{"compound": "Zn6S5Te", "space_group": "Cm", "method": "Stillinger-Weber (force field)", "B_0 [GPa]": 89}
{"compound": "Mo2CrMn3", "space_group": "R-3m", "method": "MACE-MPA-0 (machine-learned potential)", "B_0 [GPa]": 207}
{"compound": "hexagonal TaNiSi", "space_group": "P-62m", "method": "MACE-MPA-0 (machine-learned potential)", "B_0 [GPa]": 209}
{"compound": "DyTi2Co2", "space_group": "I4/mmm", "method": "SevenNet-0 (machine-learned potential)", "remark": "doubtful: it relaxed to a cell whose proportions differ from the given one's by over 8%", "B_0 [GPa]": 129}